Simulation summary

[DFT (PBE)] cubic InBTeF4 [No. 216]: formation energy = -2.0 eV per atom
[r2SCAN meta-GGA] tetragonal BaSrHf2O6 [No. 123], -1.5% equibiaxial strain in (001) (remark: doubtful): strain energy = 8.802 meV atom⁻¹
[RPBE] tetragonal FeCo2Pt3Ni2 [No. 99]: formation energy = -0.1 eV per atom
[TPSS] Cu4InBi [P-6m2] (remark: doubtful: it includes the strain energy of another functional's geometry): formation energy = 0.2 eV per atom
[DFT (PBE)] orthorhombic In3Sn [No. 65]: maximum distance from In to its first-shell neighbors = 3.607 angstrom
[DFT-LDA] monoclinic Ge8SSe3Te4 [No. 6], uniaxial strain ε = +2.4% along [010]: hole effective mass mh* harmonically averaged over directions = 0.325 m_0
[r2SCAN meta-GGA] monoclinic ordered Ge0.125Si0.875 [No. 6]: calculated lowest direct band-gap energy E_dir = 0.600 eV
[PBE+D3(BJ)] In3GaSe3S [P3m1]: hole effective mass mh* harmonically averaged over directions = 0.153 m_0
[DFT (PBE)] orthorhombic ordered Sn0.125Si0.375Ge0.5 [No. 38], pressurized to 3 GPa: maximum distance from Ge to its first-shell neighbors = 2.576 angstrom, volumetric strain = -4.181 %
[PET-OMAD-S (machine-learned potential)] CuSnO2, nanosheet: frequency of the lowest Γ-point optical mode (negative values denote imaginary frequencies) = 154.7 cm^-1
[DFT-LDA] hexagonal YNbSe4 [No. 187], in the BiNbSe4 lattice: calculated energy gap = 0.0 eV
[vdW-DF-cx] rhombohedral HfMoCN [No. 160] (remark: doubtful: it includes the strain energy of another functional's geometry): formation energy = -1.0 eV per atom